Computed values

Compound, Functional, Remark, Adatom hop rate per path along the easy diffusion direction at 25 °C [s⁻¹], Adatom hop rate per path along the easy diffusion direction at 100 °C [s⁻¹], Adatom hop rate per path along the easy diffusion direction at 250 °C [s⁻¹], Adatom hop rate per path along the easy diffusion direction at 400 °C [s⁻¹]
isolated manganese adatom on the (100) surface of copper subjected to 1.5% tensile biaxial strain, transition-state theory on RPBE with r2SCAN+rVV10's prefactor, not checked against measurements, 130000, 3.9e+06, 2e+08, 1.7e+09
C adatom on Ir(100), transition-state theory on RPBE with r2SCAN+rVV10's prefactor, the same calculation in r2SCAN+rVV10 missed its lab check on barriers, 0.00079, 1.3, 5700, 600000
S adatom on Al(111), transition-state theory on PBEsol with r2SCAN+rVV10's prefactor, the same calculation in r2SCAN+rVV10 missed its lab check on barriers, 42000, 1.8e+06, 1.3e+08, 1.3e+09